We ran HSE06 on the (110) facet of LaY4Ag (P4/mmm, No. 123) (10.1 Å thick film) (remark: doubtful: it includes the strain energy of another functional's geometry) and found that its surface energy per unit area is 0.84 J/m². When a 2D slab of V2CS2 (P-3m1, No. 164) (1L) is calculated with rVV10, the electronic density of states near the Fermi level (within about 0.2 eV) is 0.364 states/eV per atom. When a thin film exposing the (11-20) face of NiAuSnSb (~10 Å thick, indexed on the ordered crystal's axes) is calculated with SG4, the work function Φ is 4.44 eV. When Cu3Si (tricopper silicide) (P63/mmc, No. 194) is calculated with PBEsol, the electronic density of states near the Fermi level (within about 0.2 eV) is 0.267 states/eV per atom. We ran r2SCAN0 on Zr substituting for Y (6-fold site) in Y7FeI12 (R-3) (1 in 14) (remark: doubtful) and found that its computed widest DOS gap near the Fermi level EF is 0.653 eV. When a neutral V_In center (site 4 of 6) in ordered In0.75Ga0.125Al0.125N (Cm, No. 8) (supercell size: 32 atoms) is calculated with HSE06, the computed widest DOS gap near the Fermi level EF is 0.954 eV, the computed E_gap (HOMO-LUMO) is 0.954 eV, the total spin magnetic moment of the cell is 3 μ_B and the largest single-site spin moment (m_max) is 0.747 μ_B. When a neutral Al vacancy in V4AuAlC2 (P-6m2) (32-atom cell) is calculated with HSE06, the electronic density of states near the Fermi level (within about 0.4 eV) is 0.439 states/eV per atom. When the (110) facet of Mg2PdBi (P4/mmm, No. 123) (7.0 Å thick film) is calculated with r2SCAN, the computed band gap is 0.00 eV. We ran HSE06 on In2Ga4P3As3 (P1) and found that its computed widest DOS gap near the Fermi level EF is 1.012 eV and its computed E_gap (HOMO-LUMO) is 1.012 eV. When Mg6MnGa2 (P-62m, No. 189) is calculated with SevenNet-0 (machine-learned potential) (remark: not the ground state), the bulk modulus K is 41 GPa. We ran r2SCAN on Ti4GaC2As (P-6m2, No. 187) and found that its ΔEf is -0.95 eV atom⁻¹. When a neutral Mn_Si center in MnFeSi2 (P4/mmm, No. 123) (supercell size: 32 atoms) is calculated with r2SCAN (remark: doubtful: the cells may be in different spin or electronic states, so their differences needn't come from the stated change), the electronic density of states near the Fermi level (within about 0.4 eV) is 0.433 states/eV per atom. When Ir3Rh3Al8 (Pm, No. 6) is calculated with r2SCAN, the ΔEf is -0.95 eV atom⁻¹. We ran r2SCAN on the (010) surface of BaCuSn (C2/m) (4.4 Å film) and found that its surface energy per unit area is 0.82 J/m². When Ti5Ga3 (C2/c) is calculated with HSE06, the electronic density of states near the Fermi level (within about 0.4 eV) is 0.428 states/eV per atom, the spin polarization P close to the Fermi level is 10.05 % and the largest single-site spin moment (m_max) is 0.741 μ_B. We ran PBEsol on the (100) facet of ordered AlP0.8Sb0.2 (I-4, No. 82) (8.8 Å thick film) and found that its ionisation energy is 4.78 eV. When a neutral V_Mo center (site 3 of 3) in ordered W0.25Mo0.75C (Pmn21, No. 31) (supercell size: 32 atoms) is calculated with PBEsol, the electronic density of states near the Fermi level (within about 0.4 eV) is 0.264 states/eV per atom. We ran HISS on the (110) facet of Ru2CoCuAl4 (P4mm, No. 99) (6.3 Å thick film) (remark: doubtful) and found that its work function Φ is 4.78 eV. Measurements on In2S3 (I41/amd) find a band gap of 2.1 eV. When In2S3 (diindium trisulfide) (P21/m, No. 11) is calculated with HISS, the computed band gap is 2.71 eV. We ran PBEsol+D3 on the (010) facet of ordered Bi2S2.5Se0.5 (C2/m, No. 12) (8.1 Å thick film) and found that its EA is 4.47 eV. When a neutral V_Si center in ScCu2Si (Cmcm, No. 63) (supercell size: 32 atoms) is calculated with r2SCAN, the electronic density of states near the Fermi level (within about 0.4 eV) is 0.416 states/eV per atom. When AuAlSe2 (C2/m, No. 12) is calculated with MACE-MPA-0 (machine-learned potential), the bulk modulus K is 64 GPa. We ran HISS on the (110) facet of vacancy-ordered double perovskite rubidium hexabromopalladate(IV) (Fm-3m, No. 225) (3.6 Å thick film) and found that its ionisation energy is 7.58 eV. We ran LDA on MgHfCu4 (F-43m, No. 216) and found that its electronic density of states near the Fermi level (within about 0.4 eV) is 0.422 states/eV per atom. When the (001) facet of MnAu5Cu6 (Immm, No. 71) (17.8 Å thick film) is calculated with r2SCAN, the electronic density of states near the Fermi level (within about 0.2 eV) is 0.326 states/eV per atom, the spin polarization P close to the Fermi level is -11.65 % and the largest single-site spin moment (m_max) is 4.192 μ_B. When a neutral V_S center (site 1 of 4) in Ti3S4Se2 (P3m1, No. 156) (supercell size: 36 atoms) is calculated with LDA, the electronic density of states near the Fermi level (within about 0.4 eV) is 0.471 states/eV per atom. We ran PBEsol on the (100) facet of Fe4CoPdNi2 (I4mm, No. 107) (9.0 Å thick film) and found that its net magnetic moment μ is 1.79 Bohr magnetons per atom. When a Co_Pd center (10-fold site) in Ca2Pd6Sb (C2/m, No. 12) (1 of 24 replaced) is calculated with HISS, the electronic density of states near the Fermi level (within about 0.4 eV) is 0.358 states/eV per atom, the spin polarization P close to the Fermi level is 1.20 %, the total spin magnetic moment of the cell is 2.109 μ_B and the largest single-site spin moment (m_max) is 2.506 μ_B. We ran PBEsol+D3(BJ) on a Cd_B center in CaB2N4H16 (C2/m, No. 12) (1 of 6 replaced) and found that its total spin magnetic moment of the cell is 1 μ_B and its largest single-site spin moment (m_max) is 0.119 μ_B. We ran r2SCAN+SOC on the (100) facet of Sr3AsBi (Pmmn, No. 59) (7.2 Å thick film) and found that its ionisation energy is 3.55 eV. We ran r2SCAN on the (101) facet of Au2SiTe4 (I-42m, No. 121) (15.6 Å thick film) and found that its surface energy per unit area is 0.21 J/m². When the (110) surface of LiTaCoGa (F-43m) (4.1 Å film) is calculated with PBEsol+DMFT, the max. long-lived d moment (PM state) is 0.277 μ_B, the maximum instantaneous local moment of a d shell is 1.454 μ_B and the QP mass enhancement is 1.170.